Computed values

formula & space group & system & functional & remark & E_f [eV] \\
\hline
ZrSiC2 & P3m1 & neutral C vacancy (site 4 of 8), 48-atom cell, from the pure elements & DFT (PBEsol) & - & 1.27 \\
TaFePt₁₄ & P4/mmm, No. 123 & neutral platinum vacancy (site 3 of 5), 32-atom host supercell, chemical potentials taken from the elemental phases & r2SCAN meta-GGA & - & 1.82 \\
Pt₃Sn₂ & Cmcm, No. 63 & neutral tin vacancy (8-fold site), 30-atom supercell, Pt-rich conditions & HSE06 hybrid DFT & doubtful: it includes the strain energy of another functional's geometry & 1.18 \\
YRhAu₂ & P4/mmm, No. 123 & neutral gold vacancy, 32-atom host supercell, chemical potentials taken from the elemental phases & r²SCAN-L & doubtful: it includes the strain energy of another functional's geometry & 1.04 \\
K2NaInBr4 & P2/m & neutral Na vacancy, 32-atom cell, from the pure elements & r²SCAN+D3(BJ) & - & 3.32 \\
cubic strontium nickelate & - & neutral strontium vacancy, 40-atom host supercell, chemical potentials taken from the elemental phases & HSE06 hybrid DFT & doubtful: it includes the strain energy of another functional's geometry & 10.73 \\
ordered Hf₀.₂₅Zr₀.₇₅P & P3m1, No. 156 & neutral phosphorus vacancy (site 4 of 4), 32-atom host supercell, chemical potentials taken from the elemental phases & DFT (PBEsol) & - & 4.00 \\
CsAg₃Br₆ & P1, No. 1 & neutral silver self-interstitial, 30-atom host supercell, chemical potentials taken from the elemental phases & DFT (PBEsol) & - & -0.44 \\
PtAu & P6₃/mmc, No. 194 & neutral antisite gold on the platinum sublattice, 48-atom supercell, Pt-rich conditions & r²SCAN+SOC & doubtful: it includes the strain energy of another functional's geometry & -0.10 \\
ordered Cd₀.₄Zn₀.₆S₀.₂Se₀.₈ & C2, No. 5 & neutral antisite selenium on the sulfur sublattice, 40-atom host supercell, chemical potentials taken from the elemental phases & HSE06 hybrid DFT & - & 0.13 \\
Pd5Cu2Sb & C2/m & neutral Pd vacancy (next to 8 Pd and 4 Sb), 32-atom cell, from the pure elements & HSE06 hybrid DFT & doubtful: it includes the strain energy of another functional's geometry & 0.73 \\
ScNbRuRh & F4̄3m, No. 216 & neutral antisite scandium on the rhodium sublattice, 32-atom host supercell, chemical potentials taken from the elemental phases & HSE06 hybrid DFT & doubtful: it includes the strain energy of another functional's geometry & 2.04 \\
Ca₄LuB₃O₁₀ & Cm, No. 8 & neutral boron vacancy (site 2 of 2), 36-atom host supercell, chemical potentials taken from the elemental phases & r2SCAN meta-GGA & - & 9.36 \\
Mg₂Cd₃ZnSe₆ & Cm, No. 8 & neutral magnesium self-interstitial, 36-atom host supercell, chemical potentials taken from the elemental phases & DFT-LDA & doubtful: it includes the strain energy of another functional's geometry & 0.33 \\
Ti₃SnH & Pm3̄m, No. 221 & neutral hydrogen vacancy, 35-atom host supercell, chemical potentials taken from the elemental phases & PET-OMAD-S (machine-learned potential) & - & 1.09 \\
SrY₃Zn₄ & P4/mmm, No. 123 & neutral interstitial hydrogen, 32-atom host supercell, chemical potentials taken from the elemental phases & DFT-LDA & doubtful: it includes the strain energy of another functional's geometry & -0.74 \\
ordered Cd₀.₈Hg₀.₂S₀.₄Se₀.₆ & Cm, No. 8 & neutral selenium vacancy (next to 4 Cd), 30-atom host supercell, chemical potentials taken from the elemental phases & PET-OMat-S (machine-learned potential) & - & 2.69 \\
CsYCdBr₆ & P312, No. 149 & neutral interstitial lithium, 27-atom host supercell, chemical potentials taken from the elemental phases & DFT-LDA & doubtful: it includes the strain energy of another functional's geometry & -0.75 \\
Pb4S3Se & Cmmm & neutral O interstitial, 32-atom cell, from the pure elements & SevenNet-l3i5 (machine-learned potential) & - & -0.34 \\
MgSc₃N & Pm3̄m, No. 221 & neutral nitrogen vacancy, 35-atom host supercell, chemical potentials taken from the elemental phases & r2SCAN meta-GGA & - & 4.63 \\
V₃Ru & Fm3̄m, No. 225 & neutral vanadium vacancy (next to 8 V), 32-atom supercell, Ru-rich conditions & PET-OMat-S (machine-learned potential) & - & 1.91 \\
Rb3NaRu2O8 & P-3m1 & neutral Ru vacancy, 42-atom cell, from the pure elements & r2SCAN meta-GGA & doubtful & 10.24 \\
SrRh₂Sn₂ & P4/nmm, No. 129 & neutral rhodium vacancy (5-fold site), 30-atom host supercell, chemical potentials taken from the elemental phases & r2SCAN meta-GGA & - & 1.16 \\
ordered In₀.₅Ga₀.₅Sb & Pm, No. 6 & neutral antimony vacancy (site 1 of 6), 24-atom host supercell, chemical potentials taken from the elemental phases & DFT-LDA & doubtful: it includes the strain energy of another functional's geometry & 2.54 \\